Simulation summary

Calculations on a neutral vacancy on the oxygen sublattice (V_O) in cubic quadruple perovskite CaMn7O12 with r²SCAN yield a change in total cell magnetization due to one vacancy of 2 μ_B.
Calculations on a neutral vacancy on the selenium sublattice (V_Se) in Mg2WMo5Se8 (P1, no. 1) with r²SCAN yield a change in total cell magnetization due to one vacancy of 0.00 μ_B.
Calculations on a neutral Tb vacancy in CeTbSe3 (Fddd) with r²SCAN (remark: 4f moments left out) yield a change in total cell magnetization due to one vacancy of 0.29 μ_B.
Calculations on a neutral vacancy on the oxygen sublattice (V_O) in ZrGeO4 (I4_1/a, no. 88) with r²SCAN yield a change in total cell magnetization due to one vacancy of 0.00 μ_B.